{"compound": "HfW2Ge3Si3", "space_group": "No. 107", "system": "using the VW2Ge3Si3 cell parameters", "method": "GGA-PBEsol", "density of electronic states g(E) within roughly 0.2 eV on either side of the Fermi level [states/eV per atom]": 0.195}
{"compound": "Nb3Al5", "space_group": "No. 47", "system": "ε_biax = -0.75% in the (001) plane", "method": "PET-OMat-S (machine-learned potential)", "atomic volume [Å3/atom]": 16.4}
{"compound": "BaSnTi2O6", "space_group": "No. 38", "method": "GGA-PBEsol", "atomic volume [Å3/atom]": 13.0}
{"compound": "HfTiZr2S8", "space_group": "No. 21", "method": "GGA-PBEsol", "atomic volume [Å3/atom]": 21.8}